Simulation summary

* InGaZnO4 in the amorphous state, reaction Zn-O + NH3 → Zn-NH2 + H-O of one molecule with one Zn-O bond, at one 1.97 Å bond picked for a low transition state, with the attacked Zn bonded to 5 O, and the leaving O to 2 Zn, 1 Ga and 1 In at angles of 91°, 104° and 148° to the bond: r²SCAN+rVV10 (remark: not checked against measurements; a learned potential made the glass; other bonds change too; the search is unsure in glasses with a metal; includes a lasting rearrangement of the glass) relative energy ΔE of the reactant complex (free gas + empty glass = 0) -0.72 eV